When ordered Ge0.5Si0.5C in P3m1 is calculated with HSE06@PBE, the theoretical band gap is 2.61 eV.
When galena (lead sulfide) is calculated with PBE, the theoretical band gap is 0.50 eV. In experiments on it, the band gap is 0.41 eV (bulk).
We ran PBEsol on GeTiO4 in Pmmm and found that its density is 5.166 g/cm³, its mean distance to the nearest neighbour is 1.909 Å, its lattice constant a is 2.900 Å, its lattice constant b is 6.392 Å, its lattice constant c is 6.399 Å and its mean distance from the Ti site to its 6 nearest neighbours is 1.937 Å.
When Zr2SiAs in Pmn21 is calculated with LDA, the density of states within about 0.2 eV of the Fermi level is 0.431 states/eV per atom.